Simulation summary

We ran PBEsol on PbCuAu2Te4 (space group #121) (remark: without LO-TO splitting) and found that its highest phonon wavenumber at q = 0 (without LO–TO splitting) is 188 cm⁻¹.

We ran MACE-MPA-0+D3(BJ) (machine-learned potential) on xenon difluoride (XeF2) (space group #139) (under an applied pressure of 2 GPa) (remark: without LO-TO splitting) and found that its highest phonon wavenumber at q = 0 (without LO–TO splitting) is 457 cm⁻¹.